DFT results

formula & symmetry & case & method & remark & result \\
\hline
tetragonal SnZn2SiP4 & #82 & Gd dopant on a Zn site, 2c site (0, 0.5, 0.25), most favorable growth conditions for this defect & r²SCAN with HSE06 band edges & further charges may be stable & energy of formation for net charge 0 with the electron chemical potential at the VBM 2.79 eV; energy of formation for net charge -1 with the electron chemical potential at the VBM 4.58 eV; energy of formation for net charge -2 with the electron chemical potential at the VBM 7.13 eV \\
Sr4Bi2O & I4/mmm & (103) surface, ending in half a plane of Sr over Bi, from the bulk band edges & DFT-HSE06 & - & CBM depth below vacuum 0.78 eV \\